At the MACE-MPA-0 (machine-learned potential) level, the (11-20) GaV2C surface (R3m) (8.7 Å thick layer) shows a surface energy σ of 2.57 J/m².

At the r2SCAN+D3(BJ)-ATM level, the Te_{Hf} defect in vacancy-ordered double perovskite HfRb2Cl6 (Fm-3m) (1 out of 4) shows an energy of substitution of 7.29 eV.

According to PET-OMat-S (machine-learned potential), a neutral Ru interstitial in Ba2RuN2 (I4/mmm) (25-atom cell, from the pure elements) has a defect formation energy of 2.28 eV.

According to DFT (PBEsol), ordered Cu2Zn0.5Cd0.5PbTe4 (Amm2) has a heat of formation of -0.10 eV/atom.

According to HISS+SOC, the (110) HfBaSe3 surface (Cmcm) (10.0 Å thick layer) has a calculated band gap E_g of 2.51 eV.

According to hybrid DFT (HSE06), the P_{N} defect (site 2 of 4) in TiCa4N4 (P-1) (1 out of 16) has a calculated widest DOS gap near the Fermi level E_F of 2.306 eV and a calculated highest occupied to lowest unoccupied eigenvalue gap of 2.306 eV.

At the DFT (r2SCAN) level, RhTa2C (R-3m) shows a D(E) averaged from about 0.4 eV below to about 0.4 eV above E_F of 0.504 states/eV per atom.

At the BLYP level, the neutral V_{Cu} defect (next to 8 Al, 5 Cu and 1 Ni) in Al8Cu3Ni3Ir2 (P4mm) (32-atom cell, chemical potentials of the pure elements) (remark: doubtful: it includes the strain energy of another functional's geometry) shows a defect formation energy of -0.10 eV.

According to BEEF-vdW, Cu6PtPdCd4 (R-3m) has a D(E) averaged from about 0.4 eV below to about 0.4 eV above E_F of 0.292 states/eV per atom.

According to DFT (r2SCAN), a (0001) film of HfTa2Nb2 (about 10 Å thick (on the ordered crystal's own axes)) has a D(E) averaged from about 0.2 eV below to about 0.2 eV above E_F of 1.261 states/eV per atom.

According to SevenNet-l3i5 (machine-learned potential), the neutral Ga_{C} defect in GaTi2C (R-3m) (28-atom cell, chemical potentials of the pure elements) has a defect formation energy of 3.53 eV.

According to DFT (LDA), the (010) NbZr3HfN5 surface (Imm2) (6.8 Å thick layer) has a D(E) averaged from about 0.2 eV below to about 0.2 eV above E_F of 0.386 states/eV per atom.